Calculations on a Zn atom (bonded to 4 O and 1 H; to 4 O without the defect; 2.19 Å from the defect) at interstitial H (charge -1; as H on metal; nearest metals Zn at 1.7 Å, Ga at 1.8 Å, Zn at 2.2 Å, Ga at 2.9 Å and Ga at 3.1 Å) in a-InGaZnO₄ (low density, 5.53 g/cc) with HSE06 on r²SCAN geometries (remark: such values missed their lab check; a learned potential made the glass; usually not the lowest form at this charge) yield a ⁶⁷Zn quadrupole coupling constant (C_Q) of 9.2 MHz.
With PBEsol ΔSCF on r²SCAN+rVV10 geometries, we obtain for a C atom (in C3H8Si; bonded to 2 H and Si) of the adsorbed product of the step O-SiMe3* + H → O-SiMe2(CH2)* + H2 (earlier: SiMe3(NMe2) binds at O-H and loses NMe2 as HNMe2) on α-cristobalite SiO₂(101) with 4.9 Q³ silanols/nm² (surface coverage 0.61 nm⁻²) (remark: its lab check passed, but had no case like this; the product may have lower forms; less sure, as electrons probably drifted into a level that the hole pulls down; about the mean of a spin-split line) a C 1s binding energy (referenced to the vacuum level of the adsorbate-free surface, calibrated to one measured line) of 290.46 eV.
Calculations on the decomposition of surface-bound HCO to surface-bound CH and oxygen adatom on Ir(211) with harmonic transition-state theory on RPBE//rev-vdW-DF2 yield a log10(kf/s⁻¹) at 200 °C of -1.9, a log10(kf/s⁻¹) at 300 °C of 0.6, a log10(kf/s⁻¹) at 400 °C of 2.4 and a log10 of the reverse rate constant in s⁻¹ at 300 °C, per site at unit coverages of -1.9.
Calculations on the gas-phase dissociative ionization e⁻ + CF3COOH → CF3CO2 + H⁺ + 2 e⁻ (parent molecule: trifluoroacetic acid) with ωB97M-V//ωB97X-D3(BJ) yield a thermodynamic energy threshold E_thr at 0 K of 18.30 eV.
Calculations on S on Si's site in zinc-blende SiGe [F-43m] (an ordered alloy, in its lowest form at each charge) with DD-r²SCAN (remark: not checked against measurements) yield a (2+/+) thermodynamic transition level above the valence band edge of 0.30 eV, a pressure derivative of the (+2/+1) level position above the valence-band maximum of 0 meV/GPa and a pressure coefficient of the (+2/+1) transition level relative to the conduction band, as depth below the CBM of -16 meV/GPa.
With harmonic transition-state theory on optB88-vdW//rev-vdW-DF2, we obtain for TiCl₄* → TiCl₃* + Cl* on Si-terminated TiSi(210) (b < c < a) (remark: the same calculation in rev-vdW-DF2 missed its lab check on barriers) a log10(kf/s⁻¹) at 200 °C of 9.9, a log10(kf/s⁻¹) at 300 °C of 10.4, a log10(kf/s⁻¹) at 400 °C of 10.8, a log10 of the reverse rate constant in s⁻¹ at 300 °C, per site at unit coverages of 8.4 and a log10 of the reaction probability per gas-surface collision at 300 °C of 0.0.
Calculations on the etch step (*Si)3Si(CH3) + H2O(g) → (*Si)3Si(OH) + CH4(g) (H2O replacing CH3) on Si(111), with one CH3 on each top Si atom (1.15 nm² cell) with r²SCAN+rVV10 yield a new Si–O bond length in the product of 1.69 angstrom.
With rev-vdW-DF2//r²SCAN+rVV10, we obtain for the reaction HfCp(OMe)3 → Hf(C5H5)(OMe)2* + OMe* (HfCp(OMe)3 = (cyclopentadienyl)trimethoxohafnium) at a full inhibitor layer of acetylacetone (enol) (bound by Hacac → C5H7O2* + ½ H2; 2.7 per nm²) on bare W(110) (1.48 nm² cell) (remark: not checked against measurements) a ΔE‡ relative to the separated reactants of 2.00 eV, an Ea from the adsorbed state of 2.54 eV, an inhibitor-induced shift in transition-state energy (inhibited minus uninhibited surface, each at its best site) of 4.77 eV and a reaction energy to the adsorbed products, relative to the separated reactants of 0.69 eV.
With optB88-vdW//rev-vdW-DF2, we obtain for the reaction SiCl3N(CH3)2* → N(CH3)2* + SiCl3* on Si-terminated PtSi(011) (axes b < a < c) (remark: not checked against measurements) an energy of reaction with all species adsorbed separately of -1.03 eV.
Calculations on the Langmuir–Hinshelwood step H₂* + F* → HF* + H* on the (110) surface of Mo precovered with 7.1 F per nm² (periodic surface cell of 1.12 square nanometres) with harmonic transition-state theory on rev-vdW-DF2 (remark: this method missed its lab check on clean surfaces' barriers; the layer rearranges into a higher form than its reference, and a lower one may exist; an adsorbed state may be short-lived) yield a log10 of the reverse rate constant in s⁻¹ at 300 °C, per site at unit coverages of 10.1.
With HSE06, we obtain for a N atom occupying an O lattice site in monoclinic HfO₂ [P2₁/c, #14] (O site, CN = 4 (Hf), d_avg = 2.20 Å, M = 1 μB (q = 0), 0 μB (q = -1), metastable at q = 0) (remark: one charge is never the lowest (negative U)) a (0/-) thermodynamic transition level above the valence band edge of 1.46 eV and a (0/-) thermodynamic transition level below the conduction band edge of 4.26 eV.
With r²SCAN+rVV10 + transition-state theory with a kT/h prefactor, we obtain for non-defect Si–Si bond near the interface of Si(001) covered by Si₄O₅N₂ (1.0 Å into the Si from interface 1, total charge 0, reaction: Si-Si + NH3 → Si-NH2 + H-Si) (remark: one path at one site in one model; not checked against measurements) a log10(kf/s⁻¹) with zero-point energy correction at 125 °C of -14.5, a log10(kf/s⁻¹) with zero-point energy correction at 400 °C of -3.1, a log10(k_reverse [s⁻¹]) at 125 °C, incl. ZPE of -6.8 and a log10(k_reverse [s⁻¹]) at 400 °C, incl. ZPE of 1.5.
Calculations on one titanium atom incorporated in MnP-type RhSi at the rhodium lattice site 0.5 Å below the (011) surface terminated by silicon (indices refer to a cell with b < a < c) with rev-vdW-DF2 yield a Ti height above the topmost atoms of the clean surface of -0.15 angstrom, an off-site relaxation distance of titanium of 0.42 angstrom, a shortest Ti–Si distance of 2.48 angstrom, a shortest Ti–Rh distance of 2.72 angstrom, a partial charge on Ti from Bader analysis of 1.20 e and a largest shift in a host atom's position of 0.19 angstrom.
Calculations on the reaction Al(C2H5)Cl* → AlCl* + C2H5* on Al/Co-terminated CoAl(110) with RPBE//rev-vdW-DF2 yield an activation energy from the adsorbed reactant of 0.47 eV.
With r²SCAN with HSE06 band edges + a polaron self-interaction correction, we obtain for Al on Ti's site in tetragonal BaTiO3 [P4mm] (remark: the perfect host is probably unstable at 0 K; a charge may not be stable; such peaks were too low in GaN; this method missed its lab check on levels) an emission maximum assuming radiative electron capture by a center of charge 0 of 1.80 eV.
Calculations on lanthanum and yttrium co-doped monoclinic Hf₀.₅Zr₀.₅O₂ (P21/c) on 6.25% and 6.25% of cation sites respectively, with 3.12% of O sites vacant for charge compensation (fully relaxed, single Hf₁₄Zr₁₄La₂Y₂O₆₂ SQS) with r2SCAN (remark: not checked against measurements) yield a shortest pseudocubic lattice parameter of 5.176 angstrom, a length of the middle pseudocubic axis of 5.246 angstrom and a longest pseudocubic lattice constant of 5.336 angstrom.
Calculations on a Zn atom (neighbours O at 1.87, 1.94, 2.04 and 2.28 Å; nearest metal Zn at 2.84 Å; 3.22 Å from the defect) at an O vacancy (charge +1; the missing O was bonded to 1 Ga and 2 Zn; nearest metals Ga at 1.5 Å, Zn at 2.1 Å, Zn at 2.2 Å, Ga at 2.9 Å and Ga at 3.2 Å) in amorphous Ga-Zn-O with Ga:Zn = 1:1 with HSE06 on r²SCAN geometries (remark: not checked against measurements; a learned potential made the glass; the isotropic part lacks core polarization; this form is never the stable one in HSE06) yield a zinc-67 isotropic hyperfine constant of 14.8 MHz, a ⁶⁷Zn hyperfine coupling Axx (smallest-magnitude principal value) of 14.1 MHz, a ⁶⁷Zn hyperfine principal value (intermediate in magnitude) of 14.4 MHz and a ⁶⁷Zn hyperfine principal value (largest in magnitude) of 15.7 MHz.
Calculations on a Ga atom (bonded to 5 O; to 6 O without the defect; 2.30 Å from the defect) at an O vacancy (charge 0; the missing O was bonded to 3 Ga; nearest metals Ga at 1.4 Å, Ga at 1.5 Å, Ga at 2.3 Å, Ga at 2.7 Å and Ga at 3.4 Å) in amorphous In-Ga-O with In:Ga = 1:5 with r2SCAN (remark: such values missed their lab check; a learned potential made the glass; includes a lasting rearrangement of the glass) yield a C_Q(⁷¹Ga) of -18.2 MHz and a ηQ of 0.71.
Calculations on the scission of chain-like *C6 into *CCCC and *C2 on the Co/Si-terminated (100) facet of CoSi (chain-C6: a chain of bare carbon atoms) with optB88-vdW//rev-vdW-DF2 (remark: the same calculation in rev-vdW-DF2 missed its lab check; the barrier may be far too high, as the path may not begin at the reactant's lowest pose) yield an activation energy from the adsorbed reactant of 1.21 eV.
Calculations on Mg on Ga's site in wurtzite GaN [P63mc] (charge 0, spin 1/2, about C1 symmetry, nucleus: N with 4 Ga at 1.94 to 1.96 Å, 3.13 Å from the atom with the most spin, mean of 2 alike) with r²SCAN on HSE06 geometries (remark: may not be the lowest state of this charge; the cell is far too small for this state) yield a ¹⁴N nuclear quadrupole coupling constant of 0.04 MHz and a spin density integrated over the atom's Voronoi cell of 0.023 electrons.
Calculations on the reaction of H₃PO₄(aq) with the low-k SiOCH model cluster SiF₃-CH₃ that cleaves the Si–C bond (associative pathway, 3 additional explicit waters, etchant concentration 1 mol/L) with r²SCAN-D4/SMD//B3LYP-D4 (remark: this method missed its lab check) yield a Gibbs energy change ΔG for forming the prereaction complex from the separated reactants at 25 °C of 29.7 kJ mol⁻¹, a Gibbs energy of activation Δ‡G for TS1 measured from the isolated reactants (formation of the Si-O bond, 25 °C) of 38.7 kJ mol⁻¹, a relative Gibbs energy of the intermediate adduct (25 °C, separated reactants taken as zero) of 35.0 kJ mol⁻¹, a Gibbs energy of the second transition state relative to the separated reactants (Si-O forms, Si-C breaks and H transfer, 25 °C) of 140.4 kJ/mol and a G(product complex) − G(separated reactants) at 25 °C of -52.7 kJ mol⁻¹.
Calculations on the reaction Hf(NMe2)4 → Hf(NMe2)3* + NMe2* (Hf(NMe2)4 = tetrakis(dimethylamido)hafnium) at a full inhibitor layer of aniline (bound by aniline → aniline*; 1.8 per nm²) on clean Pt(111) (1.67 nm² periodic slab model) with rev-vdW-DF2//r²SCAN+rVV10 (remark: not checked against measurements; other bonds change too; the inhibitors move aside, over an unknown barrier) yield a reaction energy to the adsorbed products, relative to the separated reactants of -0.44 eV.
With PBE0-D3(BJ), we obtain for the gas-phase reaction Ge(iPrCp)2 → Ge(iPrCp) + iPrCp (remark: not checked against measurements) an enthalpy of bond dissociation at 298 K of 263.0 kJ mol⁻¹ and an entropy of reaction at 298 K and 1 bar of 218 J/(mol K).
Calculations on a surface Si atom (bonded to Si and 3 Ti, and to 2 Si of the adsorbate; 0.1 Å above the adsorbate-free surface's top heavy atom) beside reacted Si2H6 (split into 2 × SiH3 (on Si and Ti)) on bare C54-TiSi2(001) (coverage 0.64 per nm²) with RPBE ΔSCF on r²SCAN+rVV10 geometries (remark: its lab check passed, but had no case like this; the thin slab distorts; the surface is metastable, as it has a lower form; other products may be lower) yield a BE(Si 2p3/2) relative to the Fermi edge with single-line experimental calibration of 99.58 eV and a silicon 2p3/2 core-electron binding energy shift (ΔCEBE) from the same level in the substrate of 0.51 eV.
With PBEsol ΔSCF on HSE06 geometries, we obtain for an Al atom (bonded to 4 O at 1.75 to 1.80 Å; 2.4 Å from the defect's centre; 4.2 Å into the amorphous Al2O3 from the interface) at an O vacancy (charge +2; 4.4 Å into the amorphous Al2O3 from the interface) in a stack of amorphous Al₂O₃/amorphous SiO₂ heterostructure (remark: atoms' shifts narrowly missed their lab check; one small model of the interface; includes a wider rearrangement of the stack; the frozen core made Al's shifts 12% off in test molecules; not converged with the cell's size) a ΔBE (Al 2p, same atom, with defect minus without) of 2.02 eV and an initial-state Al 2p binding energy shift relative to the same atom in the defect-free structure of 2.17 eV.
With r²SCAN-D4//PBE0-D3(BJ), we obtain for the gas-phase reaction HfCl3(NHEt) → HfCl3(NH2) + C2H4 (remark: not checked against measurements) a Δ‡H at 298 K (one step) of 286.0 kJ mol⁻¹.
Calculations on the gas-phase dissociative ionization e⁻ + CF3CF=CHF → CF3CFCH⁺ (rearranged) + F + 2 e⁻ (parent molecule: (Z)-1,2,3,3,3-pentafluoropropene) with B2GP-PLYP-D3(BJ)//ωB97X-D3(BJ) (remark: this method's mean absolute error is over its lab check's limit) yield a thermodynamic energy threshold E_thr at 0 K of 12.93 eV.
Calculations on single Al atom on suspended pristine single-layer h-BN, 2% biaxial tension applied (saddle-point geometry for through-sheet diffusion) with r²SCAN+rVV10 yield a distance of the atom from the monolayer mid-plane of 1.28 angstrom, a net atomic charge of Al from Bader analysis of 1.94 e, a m_Hirshfeld(Al) of 0.38 μB, a total magnetic moment of 1 μB, a shortest Al–N distance d_min of 1.89 angstrom and a shortest Al–B distance d_min of 2.07 angstrom.
Calculations on AlCl₃ on AlN(10-10) where each outermost Al holds one NH₂ and each outermost N holds one H (molecular adsorption, coverage 1.08 nm⁻²) with HSE06-D3//r²SCAN+rVV10 (remark: not checked against measurements; counts from the monomer, though the vapour can be largely dimers) yield an adsorption energy (negative if bound) of -2.68 eV.
With a collision-limit estimate on r²SCAN-D4//PBE0-D3(BJ), we obtain for the gas-phase reaction ReCp(C2H4)(CO)2 → ReCp(C2H4)(CO) + CO (remark: not checked against measurements) a log10(k∞,max/s⁻¹) at 200 °C of -11.6, a log10(k∞,max/s⁻¹) at 300 °C of -6.4 and a log10(k∞,max/s⁻¹) at 400 °C of -2.8.
Calculations on an adlayer of Cp on Si-terminated tetragonal MoSi2(112) (periodic surface cell of 1.65 square nanometres) with rev-vdW-DF2 yield a work function Φ at 2.4 nm⁻² of 4.28 eV, a mean net charge per adsorbate from Bader analysis, coverage 2.4 per nm² of -1.11 e, a work function Φ at 3.0 nm⁻² of 4.54 eV, a mean net charge per adsorbate from Bader analysis, coverage 3.0 per nm² of -0.60 e, a work function Φ at 3.6 nm⁻² of 4.54 eV and a mean net charge per adsorbate from Bader analysis, coverage 3.6 per nm² of -0.60 e.
Calculations on interstitial fluorine in amorphous indium gallium zinc oxide (In:Ga:Zn = 1:2:1) (at a site where it rests at charge -1 as a fluoride ion, with F bonded to Ga at 2.16 Å, Zn at 2.17 Å, In at 2.31 Å, Fermi level at the conduction band minimum, against ½F2) with HSE06 (relaxed in HSE06) (remark: a learned potential made the glass; not checked against measurements; one site in one model; includes a lasting rearrangement of the glass) yield an E_f (q = -1) of -2.97 eV.